Simulation summary

| formula | system | theory | remark | folding-corrected band slope dE/dk at the Fermi surface relative to the undoped band's | band-unfolding weight on the Fermi surface [%] | fraction of the band's weight on zirconium at the Fermi surface [%] | contribution of the replaced host atom to the band at the Fermi surface before doping [%] |
|---|---|---|---|---|---|---|---|
| In-site-doped In2O3 (Ia-3) with [Zr]/([Zr] + [In]) = 1.56% (4.8×10²⁰ cm⁻³) | charge-neutral periodic doping, site bonded to 6 oxygen atoms, cell fixed to the undoped r2SCAN lattice, dopant site symmetry 2, no spin-orbit interaction | TASK on r2SCAN geometries | not checked against measurements; another form is close in energy, and other methods may prefer it | 0.98 | 99 | 0.3 | 0.9 |